{"formula": "orthorhombic HAuO2", "sg": "Pmn2_1", "xc": "DFT-r2SCAN", "remark": "doubtful: the cell's symmetry or starting geometry may have kept it from a lower structure", "DOS within ~0.2 eV of EF [states/eV per atom]": 0.364}
{"formula": "monoclinic NbWMo2", "sg": "Pm", "xc": "DFT-PBE", "DOS within ~0.2 eV of EF [states/eV per atom]": 0.443}
{"formula": "tetragonal Sr2CuO2Br2", "sg": "I4/mmm", "case": "(100) plane strained biaxially by -2.4%", "xc": "PBE+D3(BJ)", "DOS within ~0.2 eV of EF [states/eV per atom]": 0.132, "strain energy per atom [meV per atom]": 6.586, "average in-plane normal stress (+ tensile, − compressive) [GPa]": -2.184}
{"formula": "monoclinic Au3CuBi4", "sg": "P2/m", "case": "constrained to the Au3CuSn4 lattice", "xc": "DFT (LDA)", "DOS within ~0.2 eV of EF [states/eV per atom]": 0.372}